crystal  space group  experiment  method  result
Cr3Se4  C2/m, No. 12  density 5.818 g/cm³ (monoclinic, NiAs-related, X-ray density, X-ray diffraction)  GGA-PBE  volumetric mass density 5.88 g/cm3; formation energy with respect to competing phases 2 meV per atom; cohesive energy Ec 3.76 eV per atom; total density of states (TDOS) at EF 0.26 per eV per atom
K2LiVP2  Ibam, No. 72  -  r2SCAN+rVV10  volumetric mass density 2.43 g/cm3; formation energy with respect to competing phases -24 meV per atom; cohesive energy Ec 3.27 eV per atom
MnFeAs  P-62m  -  r2SCAN meta-GGA  volumetric mass density 7.26 g/cm3; formation energy with respect to competing phases 91 meV per atom; cohesive energy Ec 3.79 eV per atom; total density of states (TDOS) at EF 0.40 per eV per atom
RbPb2O4  P2/m, No. 10  -  r2SCAN meta-GGA  volumetric mass density 6.71 g/cm3; cohesive energy Ec 3.66 eV per atom; total density of states (TDOS) at EF 0.24 per eV per atom
YHfN2  Fd-3m  -  r2SCAN meta-GGA  volumetric mass density 9.52 g/cm3; cohesive energy Ec 6.99 eV per atom; total density of states (TDOS) at EF 0.203 per eV per atom
CoFe2Se4  I-42m, No. 121  -  r2SCAN+rVV10  volumetric mass density 5.12 g/cm3; cohesive energy Ec 3.95 eV per atom
CsLiSnAs2  I-4m2, No. 119  -  r2SCAN meta-GGA  volumetric mass density 4.76 g/cm3; formation energy with respect to competing phases -28 meV per atom; cohesive energy Ec 2.84 eV per atom
CdFeOCl3  Cmcm, No. 63  -  r2SCAN+U  volumetric mass density 3.94 g/cm3; formation energy with respect to competing phases 193 meV per atom